First-principles data

crystal, symmetry, system, theory, density of states within about 0.4 eV of the Fermi level [states/eV per atom]
Hf2S2SeTe, P1, "N incorporated on the S sublattice (site 2 of 4), sublattice concentration 1/8", r2SCAN+D3(BJ), 0.217